First-principles data

When a single Fe adatom on Rh(111) is calculated with GGA-PBEsol, the nearest-neighbour distance to Rh at the preferred adsorption site is 2.35 angstrom, the height h at the preferred adsorption site, above the top atom of the clean surface is 1.74 angstrom, the net Bader charge at the lowest-energy adsorption site is 0.50 e, the absolute Hirshfeld spin moment of the adatom at its most stable site is 3.35 μ_B and the E(hcp) − E(fcc) is -0.086 eV.